Calculated properties

compound, case, method, remark, optical (vertical) transition level ε_opt(-1→0) with respect to the valence band maximum of amorphous HfO2 [eV], reorganisation energy released in charge state 0 after vertical charge transition from -1 [eV], configuration-coordinate difference ΔQ between the 0 and -1 charge states [amu^½ Å]
regular Si atom (as a self-trapping site) near the interface of amorphous HfO2 on amorphous SiO2, "2.2 Å into the amorphous SiO2 from interface 1, at a site bonded to 4 O", HSE06 hybrid DFT, one site in one model; one charge is only metastable; this method missed its lab check; includes rebonding, 2.32, 3.46, 13.0